Computed values

DFT (r2SCAN) predicts that hexagonal LiTaSe2 in P-6m2 has an electron effective mass of 0.58 m_e. HLE17 predicts that tetragonal Ca2SeF2 in I4/mmm has an electron effective mass of 0.83 m_e. r2SCAN+D3(BJ) gives Sc4Se3SCl4 in Fmm2 an electron effective mass of 1.95 m_e. PBEsol+U gives Ti2N2O in I4/mmm (remark: doubtful) an electron effective mass of 0.38 m_e. HISS predicts that tetragonal LuSbO4 in I41/a has an electron effective mass of 0.40 m_e. DFT (r2SCAN) gives tetragonal Cs2K2OI2 in I4/mmm an electron effective mass of 0.36 m_e. rSCAN predicts that NbCoPb in F-43m has an electron effective mass of 1.33 m_e. DFT (r2SCAN) gives Ag2Al2S3Se in C2 an electron effective mass of 0.22 m_e. mTASK gives monoclinic SnHf2S2Se4 in C2 an electron effective mass of 0.47 m_e. DFT (PBEsol) predicts that rhombohedral SbAsN6 in R3 has an electron effective mass of 0.53 m_e. WC gives NaCdClBr2 in P21/m an electron effective mass of 0.36 m_e. DFT-LDA gives orthorhombic Rb2TlI3 in Immm (remark: doubtful) an electron effective mass of 0.38 m_e. rev-vdW-DF2 gives rhombohedral AlGeSe in R-3m an electron effective mass of 0.10 m_e. DFT (PBEsol) predicts that LiHfIrGe in F-43m has an electron effective mass of 0.38 m_e. DFT (PBEsol) predicts that monoclinic CdI2Cl in C2 has an electron effective mass of 0.70 m_e. EV93 predicts that CsHSe in P21/m has an electron effective mass of 0.44 m_e. DFT (PBEsol) predicts that tetragonal PbB2S4 in I422 (remark: doubtful) has an electron effective mass of 0.80 m_e. DFT (r2SCAN) predicts that tetragonal Al5P2Sb3 in I-4m2 has an electron effective mass of 0.25 m_e. DFT (r2SCAN) predicts that triclinic Zn4Se3SF4 in P1 has an electron effective mass of 0.52 m_e. DFT (r2SCAN) gives rhombohedral Cd2InBiO6 in R3 an electron effective mass of 0.15 m_e. HISS gives monoclinic ZnGa2S2Te2 in C2 an electron effective mass of 0.26 m_e. DFT (r2SCAN) predicts that rhombohedral Rb2AuI in R-3m has an electron effective mass of 0.52 m_e. DFT (r2SCAN) gives monoclinic BeCu2BrCl3 in Cm an electron effective mass of 0.35 m_e. DFT (PBEsol) predicts that RbKBaSrBr6 in R3 has an electron effective mass of 0.38 m_e. DFT-LDA predicts that monoclinic Ba5SrS2Se4 in C2/m (remark: doubtful) has an electron effective mass of 0.38 m_e. DFT-LDA predicts that AsTeS2 in P1 (remark: doubtful) has an electron effective mass of 0.24 m_e. rVV10 gives triclinic H2AlBr5 in P1 an electron effective mass of 0.38 m_e. DFT (r2SCAN) gives rhombohedral HgAlAsSe in R3m an electron effective mass of 0.07 m_e. vdW-DF gives monoclinic BaCaN12 in Pm an electron effective mass of 2.65 m_e. DFT (r2SCAN) gives NaRb2TlF6 in R-3 an electron effective mass of 0.75 m_e. optB88-vdW predicts that tetragonal Tl2CdZnF6 in P4/mmm has an electron effective mass of 0.54 m_e. rVV10 predicts that InPS3 in C2/m has an electron effective mass of 0.48 m_e.